First-principles data

Formula & Symmetry & System & Method & Remark & Formation enthalpy [eV] \\
\hline
CaFe₂Al₃ & #63 & neutral calcium vacancy defect, 24-atom cell, from the pure elements & DFT-HSE06 & doubtful: it includes the strain energy of another functional's geometry & 2.55 \\
In₅GaAs₆ & #156 & neutral arsenic vacancy defect (site 3 of 6), 36-atom cell, from the pure elements & DFT-r2SCAN & - & 2.78 \\
Ag₅In₄ & #2 & neutral indium vacancy defect (next to 9 Ag and 3 In), 36-atom cell, In-rich & DFT-HSE06 & doubtful: it includes the strain energy of another functional's geometry & 0.55 \\
CsRbK2Cl4 & P2/m & neutral Rb vacancy, 32-atom cell, from the pure elements & DFT-r2SCAN & - & 5.64 \\
Sn2SiGe3 & P1 & neutral Sn vacancy (next to 3 Ge and 1 Sn), 24-atom cell, from the pure elements & PBEsol+SOC & doubtful: it includes the strain energy of another functional's geometry & 1.93 \\
Sc₂VRh₅B₂ & #127 & neutral scandium antisite on the rhodium site (14-fold site), 40-atom cell, from the pure elements & DFT-PBEsol & - & 1.56 \\
Mg₃Rh₂PdIn₃ & #189 & neutral magnesium antisite on the indium site, 27-atom cell, from the pure elements & DFT (LDA) & doubtful: it includes the strain energy of another functional's geometry & 0.08 \\
double perovskite Sr₂AlSbO₆ & - & neutral strontium vacancy defect, 40-atom cell, from the pure elements & MACE-MPA-0 (machine-learned potential) & - & 7.97 \\
Hf₂Sn₂S₅Se₃ & #156 & neutral sulfur vacancy defect (site 5 of 5), 48-atom cell, from the pure elements & r2SCAN+D3(BJ) & - & 4.65 \\
Ni₂Zn₃Sn₂ & #194 & neutral nickel vacancy defect (8-fold site), 42-atom cell, from the pure elements & SevenNet-l3i5 (machine-learned potential) & - & 0.82 \\
V₃Ag₂SbS₆ & #189 & neutral antimony antisite on the silver site, 36-atom cell, from the pure elements & DFT-r2SCAN & - & -0.33 \\
LaRuIn₅ & #123 & neutral ruthenium self-interstitial, 28-atom cell, from the pure elements & DFT-r2SCAN & - & 1.12 \\
Mo₅RuPtAl & #25 & neutral hydrogen at an interstitial site, 32-atom cell, from the pure elements & r2SCAN+D3(BJ)-ATM & doubtful: it includes the strain energy of another functional's geometry & 0.48 \\
Ba₂Pt₃PdZn₄ & #115 & neutral zinc vacancy defect (site 3 of 3), 30-atom cell, from the pure elements & r2SCAN+D3(BJ)-ATM & - & 1.24 \\
Ba3Au2Zn2P4 & P-3m1 & neutral P-on-Au antisite, 33-atom cell, from the pure elements & r2SCAN+SOC & doubtful: it includes the strain energy of another functional's geometry & 1.23 \\
Ti₃SiCN & #164 & neutral boron at an interstitial site, 48-atom cell, from the pure elements & DFT-PBEsol & doubtful & 0.97 \\
Au₄In₂Sb & #11 & neutral gold vacancy defect (7-fold site), 28-atom cell, from the pure elements & DFT-r2SCAN & - & 0.71 \\
RuCo₂Cu & #119 & neutral copper vacancy defect, 36-atom cell, from the pure elements & r2SCAN+rVV10 & - & 1.68 \\
K3Pt2O4 & Cmcm & neutral K vacancy (6-fold site), 36-atom cell, from the pure elements & DFT-HSE06 & doubtful: it includes the strain energy of another functional's geometry & 2.66 \\
Pb₆S₂Se₃Te & #2 & neutral selenium vacancy defect (site 2 of 2), 36-atom cell, from the pure elements & SevenNet-l3i5 (machine-learned potential) & - & 1.95 \\
Ta4Cu3 & P6/mmm & neutral Cu vacancy, 28-atom cell, Cu-rich & DFT-r2SCAN & - & 2.28 \\
Rb₃Mn₂Br₇ & #139 & neutral manganese vacancy defect, 24-atom cell, from the pure elements & PET-OMat-S (machine-learned potential) & not the ground state & 1.40 \\
Ga₂STe₂ & #44 & neutral gallium antisite on the tellurium site, 35-atom cell, from the pure elements & DFT-r2SCAN & - & 2.01 \\
Zr₅Si₄ & #193 & neutral silicon vacancy defect (8-fold site), 36-atom cell, Si-rich & DFT-HSE06 & doubtful: it includes the strain energy of another functional's geometry & 1.17 \\